Computed values

Al3Sc [Pm-3m], randomly placed Sb atoms on Al sites, 2.9 per 100 lattice sites, or 4% of the Al sites; GGA-PBEsol; g(E_F), electronic density of states per atom at the Fermi level 0.37 states/(eV atom)
hexagonal Ru (ruthenium) [P6_3/mmc], random distribution of Ag on the Ru sublattice, c = 12.0/100 per lattice site; GGA-PBEsol; g(E_F), electronic density of states per atom at the Fermi level 0.88 states/(eV atom)
cubic Mo3Al [Pm-3n], unsupported Ø 0.64 nm nanowire with [110] axial orientation, made, 15 atoms/cell, cell formula Al4Mo11; PBEsol + non-self-consistent spin-orbit coupling on rescaled r2SCAN geometries; g(E_F), electronic density of states per atom at the Fermi level 0.718 states/(eV atom)
TaSi2 [P6222], free-standing 0.97 nm diameter [10-10] nanowire, 42 atoms per repeat, as Ta14Si28; PBEsol + non-self-consistent spin-orbit coupling on rescaled r2SCAN geometries (remark: partly reconstructed from the ideal cut); g(E_F), electronic density of states per atom at the Fermi level 0.467 states/(eV atom)
trigonal Pd2Al3 [P-3m1], unsupported Ø 0.82 nm nanowire with [0001] axial orientation, made, 17 atoms/cell, cell formula Al10Pd7; r2SCAN meta-GGA; g(E_F), electronic density of states per atom at the Fermi level 0.362 states/(eV atom)
orthorhombic Cu3Al [Pmmn], self-supporting film (orientation (001), thickness 1.34 nm), 12-layer slab, symmetric Al/Cu termination with the cut plane 0.77 Å above the nearest Cu layer beneath it, a shorter than b; PBEsol on rescaled r2SCAN geometries; g(E_F), electronic density of states per atom at the Fermi level 0.277 states/(eV atom)
cubic TaN (tantalum nitride) [Fm-3m], unsupported Ø 0.78 nm nanowire with [110] axial orientation, made, 14 atoms/cell, cell formula Ta7N7; RPBE on rescaled r2SCAN geometries; g(E_F), electronic density of states per atom at the Fermi level 0.218 states/(eV atom)
cubic OsAl [Pm-3m], self-supporting film (orientation (110), thickness 0.42 nm), 2-atomic-layer-thick film; r2SCAN meta-GGA; g(E_F), electronic density of states per atom at the Fermi level 1.05 states/(eV atom)
orthorhombic TiSi (titanium monosilicide) [Pnma], random vacancies on the Si sublattice, 6% Si-site defects, equivalent to 3.1 in every 100 lattice sites, spins initialized ferromagnetically; r2SCAN on PBEsol geometries (remark: this functional tends to overestimate metals' moments; relaxed without spin); g(E_F), electronic density of states per atom at the Fermi level 0.47 states/(eV atom)
amorphous-phase Ru60Mo15N25, melt-and-quench method; GGA-PBEsol (remark: a learned potential made the glass); total DOS per atom at the Fermi energy 0.75 states/(eV atom)
tetragonal NbP (niobium phosphide) [I4_1md], unsupported Ø 1.71 nm nanowire with [100] axial orientation, made, 48 atoms/cell, cell formula Nb24P24; PBEsol on rescaled r2SCAN geometries (remark: another spin state competes); g(E_F), electronic density of states per atom at the Fermi level 0.628 states/(eV atom)
WSi2 [I4/mmm], free-standing 1.14 nm thick (110) film, 5 atomic layers, with 5.6 Cl atoms/nm² adsorbed in an ordered layer on the top face; RPBE on rescaled r2SCAN geometries; N(E_F) per atom of the conductor 0.593 states/(eV atom)
cubic Ag (silver) [Fm-3m], self-supporting film (orientation (111), thickness 1.19 nm), 5 atomic layers thick, top surface covered by an ordered hydrogen overlayer at 6.9 atoms nm⁻²; r2SCAN meta-GGA (remark: the adsorbed layer is unstable against desorbing as molecules); N(E_F) per atom of the conductor 0.277 states/(eV atom)
amorphous Co20Si80, melt-quenched, begun with parallel moments; GGA-PBEsol (remark: not fully relaxed; a learned potential made the glass); total DOS per atom at the Fermi energy 0.34 states/(eV atom)
CoSi [P213], randomly placed interstitial C atoms, 12.0 per 100 lattice sites, begun with parallel moments; r2SCAN on PBEsol geometries (remark: the interstitials may not be on their most stable site; the lattice partly rebuilt itself on relaxing; a cell changed shape, which a film might not allow; not fully relaxed; this functional tends to overestimate metals' moments); g(E_F), electronic density of states per atom at the Fermi level 0.33 states/(eV atom)
cubic OsSi (osmium monosilicide) [Pm-3m], self-supporting film (orientation (110), thickness 2.29 nm), 11-atomic-layer-thick film; RPBE on rescaled r2SCAN geometries; g(E_F), electronic density of states per atom at the Fermi level 0.307 states/(eV atom)
amorphous-phase Ni72Al18O10, quenched from the melt, started from a ferromagnetic spin configuration; r2SCAN on PBEsol geometries (remark: its elements have begun to separate, so it may depend on the cell's size; this functional tends to overestimate metals' moments; a learned potential made the glass); total DOS per atom at the Fermi energy 0.86 states/(eV atom)
amorphous-phase W36Si54C10, melt-and-quench method; GGA-PBEsol (remark: a learned potential made the glass); total DOS per atom at the Fermi energy 0.39 states/(eV atom)
cubic ScAl [Pm-3m], unsupported Ø 0.76 nm nanowire with [100] axial orientation, made, 8 atoms/cell, cell formula Al4Sc4; PBEsol on rescaled r2SCAN geometries; g(E_F), electronic density of states per atom at the Fermi level 0.856 states/(eV atom)
Mo [Im-3m], randomly placed Ta atoms on Mo sites, 12.0 per 100 lattice sites; GGA-PBEsol; g(E_F), electronic density of states per atom at the Fermi level 0.50 states/(eV atom)
cubic Rh (rhodium metal) [Fm-3m], random distribution of As on the Rh sublattice, c = 12.0/100 per lattice site; LDA on PBEsol geometries; g(E_F), electronic density of states per atom at the Fermi level 1.2 states/(eV atom)
tetragonal Al3Ti (titanium trialuminide) [I4/mmm], unsupported Ø 1.58 nm nanowire with [100] axial orientation, made, D0_22, 48-atom repeat unit (Al36Ti12); RPBE on rescaled r2SCAN geometries (remark: functionals differ widely on its moments); g(E_F), electronic density of states per atom at the Fermi level 0.629 states/(eV atom)
cubic Mo3Si (trimolybdenum silicide) [Pm-3n], unsupported Ø 0.87 nm nanowire with [110] axial orientation, made, 28 atoms/cell, cell formula Mo21Si7; RPBE on rescaled r2SCAN geometries; g(E_F), electronic density of states per atom at the Fermi level 0.436 states/(eV atom)
Al [Fm-3m], randomly placed Ti atoms on Al sites, 5.8 per 100 lattice sites; r2SCAN on PBEsol geometries; g(E_F), electronic density of states per atom at the Fermi level 0.42 states/(eV atom)
orthorhombic RhSi (rhodium silicide) [Pnma], O atoms dispersed at random in the lattice interstices, c = 12.0/100 per lattice site; GGA-PBEsol (remark: a cell changed shape, which a film might not allow); g(E_F), electronic density of states per atom at the Fermi level 0.33 states/(eV atom)
cubic W (tungsten) [Im-3m], random distribution of Ru on the W sublattice, c = 3.0/100 per lattice site; r2SCAN on PBEsol geometries; g(E_F), electronic density of states per atom at the Fermi level 0.52 states/(eV atom)
hexagonal Re (rhenium) [P6_3/mmc], unsupported Ø 0.97 nm nanowire with [2-1-10] axial orientation, made, 14 atoms per period; PBEsol on rescaled r2SCAN geometries; g(E_F), electronic density of states per atom at the Fermi level 0.865 states/(eV atom)
amorphous-phase Ru30Si45N25, melt-and-quench method; LDA on PBEsol geometries (remark: a learned potential made the glass); total DOS per atom at the Fermi energy 0.28 states/(eV atom)
cubic CoAl (cobalt aluminide) [Pm-3m], unsupported Ø 1.91 nm nanowire with [110] axial orientation, made, 102 atoms/cell, cell formula Al51Co51; GGA-PBEsol; g(E_F), electronic density of states per atom at the Fermi level 0.480 states/(eV atom)
amorphous-phase Ru60W15C25, melt-and-quench method; GGA-PBEsol (remark: some light atoms bonded to each other; a learned potential made the glass); total DOS per atom at the Fermi energy 0.73 states/(eV atom)
ZrSi2 [Cmcm], free-standing 1.1 nm thick (001) film, 6 atomic layers; r2SCAN meta-GGA; g(E_F), electronic density of states per atom at the Fermi level 0.223 states/(eV atom)
cubic PtAl2 (platinum dialuminide) [Fm-3m], random vacancies on the Pt sublattice, Pt-site fraction 17%, overall site fraction 5.8/100; r2SCAN on PBEsol geometries; g(E_F), electronic density of states per atom at the Fermi level 0.38 states/(eV atom)